AgAuCu₂F₁₂ [C2] was studied in HSE06, where its magnetic moment equals 0.00 μB per atom.